Calculations on Cd2Sn2AsP3 (space group Fmm2) with r²SCAN yield an alloy formation enthalpy from the P-4m2 parent compounds CdSnAs<sub>2</sub> and CdSnP<sub>2</sub> of 2.528 meV/atom.